wurtzite GaN in P63mc, Cu on Ga's site, charge -1, 1 unpaired electron, no free-carrier scattering, 1e20 defects/cm³, averaged over directions | PBEsol (partly with r2SCAN force constants) + T-matrix and Boltzmann transport (remark: the same calculation in r2SCAN missed its lab check on dopants that give free carriers; the defect's scattering is probably a little low; leaves out scattering by the defect's spin or reorientation; sensitive to a small gap between the defect's levels) | lattice thermal conductivity at 200 K: 74.6 W/(m K) | lattice thermal conductivity at 400 K: 54.2 W/(m K) | lattice thermal conductivity at 600 K: 42.4 W/(m K)
thermal ALD of iridium films on Ir(111) from IrCl3, with CH3OH as the second reactant, doses: 10 Pa for 2 s then 100 Pa for 10 s, with 5 s purges | a mean-field microkinetic model on rev-vdW-DF2 (worse than guessing on published processes) (remark: this model missed its lab check; no growth of Ir; that may be false, as this functional puts deposition too far uphill; growth may be false, as a reactant would probably just condense) | net Ir growth per cycle (100 °C): 0.00 atoms/nm²